| crystal | system | functional | remark | result |
|---|---|---|---|---|
| dechlorination step TiCpCl3* + AlI₃* → TiCpCl2* + AlClI₃* on the Al termination of Al₃Ti(110) | - | RPBE//rev-vdW-DF2 | this method puts whole depositions too far uphill; a bond is so stretched that an adsorbate may be little more than its pieces | reaction energy E_rxn, non-interacting separate adsorbates 0.34 eV |
| the reaction Al(CH3CH(CH2)CH3)2* + CoCl2* → Al(CH3CH(CH2)CH3)2Cl* + CoCl* on Al/Co-terminated CoAl(110) | - | r²SCAN+rVV10//rev-vdW-DF2 | this method puts whole depositions too far uphill; the energy of spin polarization is rev-vdW-DF2's; the program warned about an electronic state; the slab's lower magnetic state isn't used | reaction energy E_rxn, non-interacting separate adsorbates 0.01 eV |
| clean TiC(100) slab | etch step NF3(g) → F (on 1 Ti) + NF2 (on 1 Ti) (NF3 breaking its N-F bond), 1.21 nm² cell | rev-vdW-DF2//r²SCAN+rVV10 | not checked against measurements; the path was followed in a higher electronic state | reaction energy ΔEr from the isolated reactants to the product -1.93 eV |
| CH₃C(N)NC(CH₂)CHO* → CH₃C(N)NC(CH₂)CO* + H* on Cu(111) | - | r²SCAN+rVV10//rev-vdW-DF2 | not checked against measurements | reaction energy E_rxn, non-interacting separate adsorbates 0.47 eV |
| non-crystalline SiO₂ with 4.1 surface OH groups per square nanometer | reaction [C4H9O3P]H* + Hf(MeCp)2Me(OMe) → [C4H9O3P]Hf(MeCp)2(OMe)* + CH4 (Hf(MeCp)2Me(OMe) = methoxo(methyl)bis(methylcyclopentadienyl)hafnium) at a full inhibitor layer of butylphosphonic acid (bound by BuPO3H2 + OH* → PC4H10O3* + H2O; 3.4 per nm²), 1.45 nm² cell | ωB97M-V//r²SCAN+rVV10 | not checked against measurements; a spectator ligand has slipped on or left its metal; one patch of a glass that a learned potential made; the slab has a lower form | ΔEr for forming the adsorbed products from the non-interacting reactants -2.31 eV |
| NO_ads → N_ads + O_ads on NbSi₂(101̄2), Si-terminated | - | r²SCAN+rVV10//rev-vdW-DF2 | not checked against measurements; the surface itself rearranges | reaction energy E_rxn, non-interacting separate adsorbates -3.38 eV |
| dissociation of adsorbed HI into adsorbed H and I on Co(0001) | - | optB88-vdW//rev-vdW-DF2 | not checked against measurements | reaction energy E_rxn, non-interacting separate adsorbates -2.05 eV |
| dissociation of CH₃NH* into CH₃N* and H* on the Si-terminated TiSi(210) surface (lattice parameters b < c < a) | - | optB88-vdW//rev-vdW-DF2 | not checked against measurements | reaction energy E_rxn, non-interacting separate adsorbates -0.51 eV |